Hf(NMe2)4 adsorbed on bare WC(0001), ending in W, non-dissociative adsorption, θ = 1.14 nm⁻²
functional: r²SCAN+rVV10
remark: at best metastable, as a reacted form is lower in r2SCAN+rVV10
length of the shortest adsorbate-to-surface N-W bond: 2.34 angstrom
largest adsorption-induced change in Hf-N bond length: 0.107 angstrom
largest adsorption-induced change in C-H bond length: 0.019 angstrom
largest adsorption-induced change in C-N bond length: 0.018 angstrom